| Formula | System | Theory | Remark | Result |
|---|---|---|---|---|
| amorphous SiO₂ surface with an OH density of 4.1 nm⁻² | reaction PH2(tBu) → C4H10P* + H* (by P-H scission, with the H going to the surface's O, opening one of the surface's Si-O bonds; PH2(tBu) = (tert-butyl)phosphine), cell footprint 1.45 nm² | r²SCAN+rVV10 | one patch of a glass that a learned potential made; the slab has a lower form | net Bader charge of the reacting Si atom at the TS 3.18 e; net Bader charge of the reacting O atom at the TS -1.54 e; net Bader charge of the reacting P atom at the TS 0.50 e; net Bader charge of the reacting H atom at the TS 0.38 e |
| amorphous Si₃N₄ surface with 4.3 NH₂ nm⁻² and 4.3 NH nm⁻² | reaction [C4H7O2]* + HfCl4 → Cl* + [C4H7O2]HfCl3 at a full inhibitor layer of butanoic acid (bound by nPrCOOH + NH2* → C4H7O2* + NH3; 4.3 per nm²), less one molecule per cell,, cell footprint 1.16 nm² | r²SCAN+rVV10 | an unconfirmed saddle; one patch of a glass that a learned potential made; the slab has a lower form | net Bader charge of the reacting Si atom at the TS 3.11 e; net Bader charge of the reacting O atom at the TS -1.32 e; net Bader charge of the reacting Hf atom at the TS 2.53 e; net Bader charge of the reacting Cl atom at the TS -0.65 e |